Calculated properties

scalar-relativistic r2SCAN predicts that the isolated neutral Ni–Cu diatomic system (lowest electronic state found, spin-unrestricted) has a ⟨S²⟩ value at R = 0.25 Å of 3.76, a ⟨S²⟩ value at R = 0.3 Å of 0.75, a ⟨S²⟩ value at R = 0.35 Å of 0.75, a ⟨S²⟩ value at R = 0.4 Å of 0.76, a ⟨S²⟩ value at R = 0.45 Å of 0.76 and a ⟨S²⟩ value at R = 0.5 Å of 0.76.

transition-state theory on rev-vdW-DF2//r2SCAN+rVV10 gives the reaction Mo(NtBu)2(NMe2)2 → Mo(NtBu)2(NMe2)* + NMe2* (Mo(NtBu)2(NMe2)2 = bis(tert-butylimido)bis(dimethylamido)molybdenum) at a full inhibitor layer of 3-hexyne (bound by hexyne → C6H9* + ½ H2; 3.4 per nm²), less one molecule per cell, on pristine W(110) (1.48 nm² cell, gas at 10 Pa) (remark: not checked against measurements; a higher saddle may lie on the way; the inhibitors move aside, over an unknown barrier; with estimated vibrations) an Arrhenius activation energy Ea with the adsorbed state as initial state, T = 250 °C of 3.84 eV, a log10 of the first-order rate constant for reaction of the adsorbed species, in s⁻¹, at 250 °C of -27.7 and a log10 of the reaction probability at 250 °C of -41.0.